First-principles data

HfNb2Ge(001) in Cmcm, 6.1 Å thick layer; HSE06 hybrid DFT; calculated E_g: 0.00 eV
Hf3Si2(101) in P4/mbm, 9.6 Å thick layer; r2SCAN meta-GGA; E_surf: 2.49 J/m²
Y2AuAg3 in P4mm, Ca at the Y position (next to 6 Ag and 4 Au), 1 out of 8; AM05; mean density of states in a window of roughly ±0.4 eV centred on E_F: 0.382 states/eV per atom
K4Cu2SbBi in Amm2, Sn at the Sb position, 1 out of 4; r2SCAN+rVV10 (remark: doubtful); M_tot per cell: 0.500 μ_B; largest local spin magnetic moment μ_spin: 0.057 μ_B
VO2 in C2/m; GGA-PBEsol; net spin moment: 0.33 μB per atom
Y2VIr3 in R-3m, neutral missing Y atom, pure-element reservoirs, 24-atom supercell; GGA-PBEsol; E_f: 3.55 eV
Ca2Au2Zn in P4/mbm, (100) surface, 3.7 Å film; PBEsol+D3 (remark: doubtful); mean density of states in a window of roughly ±0.2 eV centred on E_F: 0.533 states/eV per atom
Rb2ScAlF4Cl4 in I4/mmm; r2SCAN meta-GGA; bulk elastic modulus: 51 GPa
Na4SnSe4(001) in P-42_1c, 7.3 Å thick layer; TM; calculated lowest direct bandgap: 1.893 eV
Ba2Ti2O5 in P4/mmm, neutral interstitial He atom, 36 atoms per supercell; r2SCAN meta-GGA; mean density of states in a window of roughly ±0.4 eV centred on E_F: 0.362 states/eV per atom
Pt2S3Se in P3m1, neutral interstitial Cu atom, 36 atoms per supercell; optB88-vdW; calculated gap between the highest occupied and lowest unoccupied levels: 0.000 eV
Ge6SSe3Te2 in P1, As at the Te position (site 2 of 2), 1 out of 8; GGA-PBEsol; calculated widest gap in the density of states around E_F: 0.256 eV; calculated gap between the highest occupied and lowest unoccupied levels: 0.000 eV